Computed values

| Formula | Symmetry | System | Functional | Remark | Nuclear quadrupole coupling constant (NQCC) of gallium-69 [MHz] | Voronoi spin population of the atom [electrons] |
|---|---|---|---|---|---|---|
| hexagonal GaN | - | In substitutional on Ga next to a vacant N site, charge +2, spin 1/2, about Cs symmetry, nucleus: Ga with 3 N at 1.88 to 1.89 Å, 3.32 Å from the atom with the most spin, mean of 2 alike | PBEsol on HSE06 geometries | - | 86.1 | 0.108 |
| β-Ga₂O₃ | C2/m | Li substitutional on Ga next to a vacant O site, charge -1, spin 1/2, on the O site with 3 Ga at a mean 1.91 Å and the Ga site with 6 O at a mean 2.00 Å, about C1 symmetry, nucleus: Ga with 3 O at 1.85 to 1.90 Å, with the most spin | PBEsol on HSE06 geometries | this charge is never the stable one | -13.8 | 0.459 |